formula	space group	system	method	magnetic energy difference E<sub>disordered</sub> − E<sub>ordered</sub> [meV per spin]	proportion of spin magnitude preserved under magnetic disorder [%]	pressure change on spin disordering [GPa]
FePdP	P-62m	transition: Néel	r2SCAN	90	96	-0.5
Mn<sub>2</sub>Ge	P-62m	transition: Curie	r2SCAN	104	104	5.6